Calculated properties

We ran MS1 on a Cu_{Ta}⁰ center (next to 8 Al and 4 Cu) in Ta₂CuAl₅ intermetallic (space group P4/mmm) (32-atom cell, from the pure elements) (remark: doubtful: it includes the strain energy of another functional's geometry) and found that its defect formation enthalpy ΔH_f is 0.22 eV.

We ran rev-vdW-DF2 on a V_{La}⁰ center (9-fold site) in La₈Sn₅P (lanthanum tin phosphide) (space group I4̄) (28-atom cell, from the pure elements) (remark: doubtful: it includes the strain energy of another functional's geometry) and found that its defect formation enthalpy ΔH_f is 2.43 eV.

We ran r2SCAN+rVV10 on a V_{Ga}⁰ center (site 2 of 4) in Sc₂TiGa₉ intermetallic (space group P4/mmm) (24-atom cell, from the pure elements) and found that its defect formation enthalpy ΔH_f is 0.66 eV.

We ran DFT-r2SCAN on an Oᵢ⁰ center in C₄OZr₈ (space group P4̄m2) (26-atom cell, from the pure elements) and found that its defect formation enthalpy ΔH_f is -5.81 eV.

We ran DFT-r2SCAN on a V_{Zn}⁰ center (next to 4 Se) in Mg₂Se₃TeZn₂ (space group Cm) (32-atom cell, from the pure elements) and found that its defect formation enthalpy ΔH_f is 3.83 eV.

When a Fᵢ⁰ center in CsF₆HPt (space group C2) (36-atom cell, from the pure elements) is calculated with DFT-HSE06 (remark: doubtful: it includes the strain energy of another functional's geometry), the defect formation enthalpy ΔH_f is -0.02 eV.

We ran SevenNet-0 (machine-learned potential) on a neutral Zn vacancy in Mg3La4Zn (space group P4/mmm) (32-atom cell, from the pure elements) and found that its defect formation enthalpy ΔH_f is 0.99 eV.

When a V_{Ru}⁰ center (site 1 of 4) in Ti₃Ru₈Al₅ intermetallic (space group I4mm) (32-atom cell, from the pure elements) is calculated with optPBE-vdW (remark: doubtful: it includes the strain energy of another functional's geometry), the defect formation enthalpy ΔH_f is 1.69 eV.

When a Hᵢ⁰ center in Zr₆Ti₁₂O (zirconium titanium oxide) (space group R3̄m) (38-atom cell, from the pure elements) is calculated with DFT-PBEsol, the defect formation enthalpy ΔH_f is -0.59 eV.

We ran r2SCAN+D3(BJ) on a neutral N vacancy (site 1 of 7) in Sc3InAl3N7 (space group Cm) (42-atom cell, from the pure elements) and found that its defect formation enthalpy ΔH_f is 3.99 eV.

When a neutral Sb-on-Nb antisite (site 2 of 5) in TaNb12Sb3 (space group Pmmm) (32-atom cell, from the pure elements) is calculated with PET-OMat-S (machine-learned potential), the defect formation enthalpy ΔH_f is 1.24 eV.

We ran DFT-r2SCAN on an Inᵢ⁰ center in BGaInP₃ (space group Imm2) (30-atom cell, from the pure elements) (remark: doubtful: the cell, or its vacuum, may be too small for this result) and found that its defect formation enthalpy ΔH_f is 1.61 eV.